The (010) surface of VCoB3 (Cmcm, orthorhombic) (no spin) was studied in DFT-r2SCAN, where its work function Φ equals 5.08 eV. The (110) surface of V3Re (Fm-3m, cubic) was studied in DFT-r2SCAN, where its work function Φ equals 4.75 eV.